{"formula": "Ca2NbN3", "sg": "Cmc21", "case": "neutral H interstitial, 36-atom cell", "xc": "GGA-PBEsol", "net spin moment of the cell [μB]": 1, "largest spin moment on one atom [μB]": 0.127}
{"formula": "Pt4CuGa(1 0 0) surface", "sg": "C2/m", "case": "film 16.5 angstroms in thickness", "xc": "HSE", "density of states within about 0.2 eV of the Fermi level [states/eV per atom]": 0.394}
{"formula": "Ca3Pd2Ag", "sg": "P4/mmm", "case": "(110) surface, 5.0 Å film", "xc": "DFT-LDA", "remark": "doubtful: it includes the strain energy of another functional's geometry", "surface energy [J/m²]": 0.75}
{"formula": "Be2SnGeP4(1 0 0) surface", "sg": "I-4", "case": "film 13.2 angstroms in thickness", "xc": "DFT-LDA", "remark": "doubtful: it includes the strain energy of another functional's geometry", "surface energy [J/m²]": 1.17}
{"formula": "MgZrNi2Bi2", "sg": "I-42d", "xc": "GGA-PBEsol", "formation energy [eV per atom]": -0.40}
{"formula": "Ti3NbAl8", "sg": "Cm", "xc": "MS-PBEl", "remark": "doubtful: it includes the strain energy of another functional's geometry", "energy of mixing from TiAl2 and NbAl2 in the Cmmm structure [meV/atom]": -5.815}
{"formula": "6H-BaFeO3", "sg": "P63/mmc", "case": "yttrium dopant on a barium site (site 2 of 2), 1-in-6 replacement", "xc": "r2SCAN+rVV10", "density of states within about 0.4 eV of the Fermi level [states/eV per atom]": 0.203, "spin polarisation near the Fermi level [%]": -75.36, "net spin moment of the cell [μB]": 21, "largest spin moment on one atom [μB]": 3.808}
{"formula": "KHgTlTe(1 1 0) surface", "sg": "F-43m", "case": "film 5.7 angstroms in thickness", "xc": "GGA-PBEsol", "remark": "doubtful: the cells may differ in a second way, such as a distortion that only some of them made, so their differences needn't come from the stated change", "ionization potential [eV]": 3.73}
{"formula": "Sc2Fe3RuC2P2", "sg": "Cm", "xc": "PBEsol+DMFT", "largest lasting moment of a d shell in the paramagnet [μB]": 0.237, "largest instantaneous moment of a d shell [μB]": 1.709, "mass enhancement of the quasiparticles": 1.255}
{"formula": "YPd7Si2", "sg": "I4/mmm", "xc": "GGA-PBEsol", "volume [Å³ per atom]": 15.7}
{"formula": "Cs4KH5", "sg": "R-3m", "case": "(11-20) surface, 6.5 Å film", "xc": "DFT-LDA", "ionization potential [eV]": 2.57}
{"formula": "SrMgAg2Ga2(10-10) surface", "sg": "P-3m1", "case": "film 11.6 angstroms in thickness", "xc": "GGA-PBEsol", "work function [eV]": 4.21}
{"formula": "Mo2STe3", "case": "Bi substituting for Te (site 2 of 3) in a sheet, 1 in 18", "xc": "HSE", "calculated widest gap near the Fermi level [eV]": 1.212, "calculated gap between filled and empty levels [eV]": 0.000}
{"formula": "Ag3PSe4", "sg": "Pmn21", "case": "palladium dopant on a phosphorus site, 1-in-4 replacement", "xc": "GGA-PBEsol", "substitution energy [eV]": 1.02}
{"formula": "Cd2Zn2S3Te", "sg": "Pm", "case": "aluminum dopant on a zinc site (next to 3 S and 1 Te), 1-in-8 replacement", "xc": "PET-MAD-S 1.6 (machine-learned potential)", "substitution energy [eV]": 0.14}
{"formula": "Li2ZrO3(0 1 0) surface", "sg": "Cmmm", "case": "film 14.2 angstroms in thickness", "xc": "r²SCAN", "remark": "doubtful: the cell isn't fully relaxed", "surface energy [J/m²]": 0.67}